Computed values

## diffusion of Th along the Ir(111)–TaN(0001) coincidence boundary, with Ta-terminated WC-type TaN, periodic interface cell with 16:13 surface cells, 13.9° between the lattices, TaN strain 2.7% × 2.7%
r2SCAN results
remark: this method missed its lab check; an idealized interface
energy of the substitutional Th above the most stable state of Th there: 0.01 eV
energy of the pair of substitutional Th and a vacancy on Ir sites above the most stable state of Th there: 0.00 eV